{"formula": "NaCaLaF₆", "sg": "#143", "case": "(0001)-plane biaxial strain: -3%, cell clamped out of plane", "xc": "DFT (r2SCAN)", "static permittivity": 8}
{"formula": "Sc₂InYN₄", "sg": "#65", "xc": "DFT (PBEsol)", "remark": "doubtful", "static permittivity": 107}
{"formula": "LiCu₃TiTe₄", "sg": "#215", "case": "(111)-plane biaxial strain: +4.5%, cell clamped out of plane", "xc": "DFT (PBEsol)", "static permittivity": 11}
{"formula": "BeMg₃SeTeS₂", "sg": "#8", "case": "-0.8% [010] uniaxial strain", "xc": "DFT (PBEsol)", "static permittivity": 8}
{"formula": "GaY2ScN4", "sg": "Cm", "xc": "DFT (PBEsol)", "remark": "doubtful", "static permittivity": 61}
{"formula": "NaBeN", "sg": "#194", "xc": "DFT (PBEsol)", "remark": "doubtful", "static permittivity": 9}
{"formula": "Zn2ZrO4", "sg": "Imma", "xc": "DFT (r2SCAN)", "static permittivity": 18}
{"formula": "ordered Mg₀.₅Cd₀.₅S₀.₅Se₀.₅", "sg": "#186", "xc": "DFT (PBEsol)", "static permittivity": 9}
{"formula": "Ba₂ZnH₆", "sg": "#164", "case": "(0001) in-plane biaxial strain of -1.2%", "xc": "DFT (r2SCAN)", "static permittivity": 15}
{"formula": "alpha-KHF2", "sg": "I4/mcm", "xc": "r2SCAN+D3(BJ)", "static permittivity": 6}
{"formula": "SrZn₂F₆", "sg": "#12", "case": "(001)-plane biaxial strain: +2.4%, cell clamped out of plane", "xc": "DFT (PBEsol)", "static permittivity": 9}
{"formula": "LaCuOTe", "sg": "#129", "xc": "DFT (r2SCAN)", "static permittivity": 19}